DFT results

K7Ag5Sb4O16 (P2, no. 3) was studied in r²SCAN, where its electron effective mass m* equals 0.47 m_e.
Within WC, Sr2Bi2O7 (C2/m) is found to have an electron effective mass m* of 0.45 m_e.
Within rev-vdW-DF2, W2Mo2Se3Te5 (Cm, no. 8) (remark: doubtful) is found to have an electron effective mass m* of 0.51 m_e.
Within mTASK, C18H18Br2N2O2 (P-1, no. 2) is found to have an electron effective mass m* of 3.01 m_e.